Compound & Space group & Theory & Bandwidth of hyperbolic dispersion [eV] & Metric chroma (C*) & CIELAB lightness & a* (redness/greenness) & b* value & Smallest eigenvalue of the plasma frequency tensor [eV] \\
\hline
Sc4As3Te & No. 65 & r2SCAN+rVV10 & 0.00 & 2 & 67 & 0.00 & -2 & 3.48 \\
Cu3Mg2Li & No. 194 & DFT-r2SCAN & 0.00 & 10 & 92 & -1 & 10 & 4.13 \\